SrAg2S2 (I41/amd) (+1% uniaxial strain parallel to [110]) was studied in WC, where its calculated smallest direct gap equals 2.012 eV.
Cs2HgGeS4 (C2) was studied in r2SCAN meta-GGA (remark: doubtful: two programs disagree under PBEsol), where its reciprocal of the direction-averaged inverse hole effective mass equals 2.802 m₀.
Within r2SCAN meta-GGA, CdZnGe2Bi4 (I-4) (remark: without LO-TO splitting) is found to have a highest Γ-point phonon frequency of 187 cm-1.
Within HSE06 hybrid DFT, In2BP3 (I-4m2) (+1.5% uniaxial strain parallel to [001]) is found to have a calculated smallest direct gap of 1.100 eV.
Within DFT-LDA, AgBi3S6 (P-1) is found to have a volume per atom of 23.5 Å3/atom.
Within r2SCAN meta-GGA, Mg2SSe (P-4m2) (+1% biaxial strain in the (100) plane) is found to have a volume per atom of 24.6 Å3/atom.
Within r²SCAN+D3(BJ), Fr4Na4Te3Se (I4mm) (+2% uniaxial strain parallel to [110]) is found to have a strain energy of 1.243 meV/atom and a longitudinal stress in uniaxial tension (+) or compression (−) of 0.488 GPa.
V2IrC (R3m) (+0.5% uniaxial strain parallel to [11-20]) was studied in HSE06 hybrid DFT (remark: without LO-TO splitting), where its highest Γ-point phonon frequency equals 757 cm-1.